Simulation summary

Task: estimate the PBEsol result for Al7 Ni1 (space group I4/mmm, tetragonal).
Answer: electronic density of states near the Fermi level (within about 0.4 eV) 0.347 states/eV per atom, polycrystalline shear modulus in the Voigt-Reuss-Hill approximation 55.52 GPa, aggregate Young's modulus Y (VRH) 140.6 GPa, elastic tensor component C11 174.3 GPa, elastic tensor component C12 68.56 GPa and elastic tensor component C13 59.12 GPa

Task: estimate the PET-OMat-S (machine-learned potential) result for C2 Si1 W1 (space group P6_3mc, hexagonal).
Answer: compression modulus 218 GPa